DFT results

## thermal ALD of Ru on Ru(0001) from Ru(EtCp)(dmpd), then O2, then CH3OH, doses: 10 Pa for 2 s then 100 Pa for 10 s then 100 Pa for 10 s, with 5 s purges, dmpd: 2,4-dimethylpentadienyl
a mean-field microkinetic model on optB88-vdW//rev-vdW-DF2 (worse than guessing on published processes) results
remark: this model missed its lab check; the model has no sink for the precursor's carbon, so any that stays limits growth; no growth of Ru, with solid RuO2 favoured; that may be false, as this functional puts deposition too far uphill
net Ru growth per cycle (100 °C): 0.00 atoms/nm²